Simulation summary

SrY3Co (R-3m), Ni substituting for Co, 1 in 7
functional: DFT-r2SCAN
DOS within ~0.4 eV of EF: 1.206 states/eV per atom

rhombohedral titanium tantalum carbide TiTaC2 (#166), Mo_{Ti} center (site 2 of 3), x_Mo = 25%
functional: DFT-HSE06
DOS within ~0.4 eV of EF: 0.244 states/eV per atom

Ag3In (I4/mmm), Ga substituting for In, 20% Ga
functional: OFR2
remark: doubtful: the k-mesh, or the interpolation on it, may be too coarse
DOS within ~0.4 eV of EF: 0.288 states/eV per atom

monoclinic niobium molybdenum chromium carbide Nb3Mo2CrC6 (#12)
functional: DFT-r2SCAN
DOS within ~0.4 eV of EF: 0.513 states/eV per atom
spin polarization near the Fermi level: -2.64 %
largest on-site spin moment: 1.768 μB

orthorhombic ruthenium diboride, Mg_{Ru} center, sublattice concentration 1/8
functional: DFT-HSE06
DOS within ~0.4 eV of EF: 0.156 states/eV per atom

rhombohedral intermetallic CaHf2Ni9 (#166), neutral Hf_{Ni} center (site 2 of 3), cell size N_atoms = 36
functional: DFT-HSE06
DOS within ~0.4 eV of EF: 0.413 states/eV per atom
spin polarization near the Fermi level: -5.04 %
net μ_spin per cell: 6.514 μB
largest on-site spin moment: 0.883 μB

A15 Nb3Si
functional: r2SCAN+SOC
DOS within ~0.4 eV of EF: 1.023 states/eV per atom

orthorhombic intermetallic Ca6Ir6Al2Ga (#71)
functional: DFT-PBEsol
DOS within ~0.4 eV of EF: 0.482 states/eV per atom
mixing energy relative to Ca2Ir2Ga and Ca2Ir2Al in the Immm structure: -0.125 meV per atom

LaPt3Al2 (P6/mmm), neutral La vacancy, 36-atom cell
functional: DFT-r2SCAN
DOS within ~0.4 eV of EF: 0.356 states/eV per atom

hexagonal Sc4SbS3 (#194)
functional: SCAN+rVV10
DOS within ~0.4 eV of EF: 0.471 states/eV per atom

tetragonal intermetallic Ru2PtGa4 (#139)
functional: TM
DOS within ~0.4 eV of EF: 0.402 states/eV per atom

tetragonal Y2SiS (#141)
functional: DFT (LDA)
DOS within ~0.4 eV of EF: 0.288 states/eV per atom

orthorhombic intermetallic Au3Zn13 (#38), neutral N_{i} center, cell size N_atoms = 32
functional: DFT-PBEsol
DOS within ~0.4 eV of EF: 0.265 states/eV per atom

orthorhombic intermetallic Ti4Fe3Ni (#47), Ta_{Ti} center (next to 8 Fe), sublattice concentration 1/16
functional: DFT-HSE06
DOS within ~0.4 eV of EF: 0.488 states/eV per atom

ScCo2ZnGe2 (P-3m1), Ni substituting for Co, 1 in 12
functional: r2SCAN-L
DOS within ~0.4 eV of EF: 0.657 states/eV per atom

rhombohedral Sc2Ge2Te5 (#160), Se_{Te} center (site 4 of 5), sublattice concentration 1/20
functional: DFT-r2SCAN
DOS within ~0.4 eV of EF: 0.185 states/eV per atom

ThSi2-type yttrium disilicide (#141)
functional: r2SCAN+SOC
DOS within ~0.4 eV of EF: 0.422 states/eV per atom

hexagonal zirconium oxide Zr3O (#182)
functional: vdW-DF2
DOS within ~0.4 eV of EF: 0.725 states/eV per atom

tetragonal intermetallic Nb3Au2 (#139)
functional: vdW-DF3-opt1
DOS within ~0.4 eV of EF: 0.661 states/eV per atom

orthorhombic scandium nickel silicide ScNiSi3 (#65), neutral Va_{Si} center (site 3 of 3), cell size N_atoms = 50
functional: DFT-r2SCAN
DOS within ~0.4 eV of EF: 0.285 states/eV per atom

hexagonal lanthanum copper germanide LaCu3Ge2 (#194)
functional: vdW-DF2
DOS within ~0.4 eV of EF: 0.410 states/eV per atom

cubic intermetallic Ca2PtAu (#225), Zr_{Ca} center, sublattice concentration 1/16
functional: DFT-PBEsol
DOS within ~0.4 eV of EF: 0.472 states/eV per atom

cubic intermetallic ScHfRuCo (#216), Ni_{Co} center, sublattice concentration 1/8
functional: r2SCAN+rVV10
remark: doubtful: the cells may be in different spin or electronic states, so their differences needn't come from the stated change
DOS within ~0.4 eV of EF: 0.357 states/eV per atom
net μ_spin per cell: 3.566 μB

Ni6InSb (P-6m2), neutral Ni vacancy (site 1 of 2), 24-atom cell
functional: DFT-PBEsol
DOS within ~0.4 eV of EF: 0.918 states/eV per atom